According to SevenNet-0 (machine-learned potential), PtSe4W [P3m1, No. 156] (remark: doubtful: it includes the strain energy of another functional's geometry) has an E_form of -0.43 eV/atom.
At the TPSS level, ordered Mg0.5Zn0.5WO4 [P2, No. 3] shows an electron band mass of 1.71 mₑ.
According to GGA-PBE, CuPt-ordered Ga0.5Al0.5As (-1% biaxial strain parallel to (0001)) has a lowest zone-centre optic mode frequency (negative when imaginary) of 66.14 cm-1.
At the GGA-PBEsol level, a sheet of Ga4Te2SeS (remark: doubtful) shows an ionization potential of 5.47 eV.
At the revTPSS level, Cd5HgTe6 [C2/m] (remark: doubtful: it includes the strain energy of another functional's geometry) shows an E_form of -0.22 eV/atom.
At the GGA-PBE level, Cu8NiSn3 [I-4m2, No. 119] shows a density of electronic states g(E) within roughly 0.4 eV on either side of the Fermi level of 0.280 states/eV per atom.
At the HSE03 level, Ag6Cl5I [Cmmm, No. 65] shows a calculated lowest direct bandgap of 3.663 eV.
According to PBE+D3(BJ), ordered AuCl0.5I0.5 [Amm2, No. 38] has a cell parameter a of 3.695 Å, a unit-cell parameter b of 6.903 Å, a c-axis lattice parameter of 8.376 Å, a D_calc of 8.648 g/cm^3 and a nearest-neighbor distance averaged over all atoms of 2.559 Å.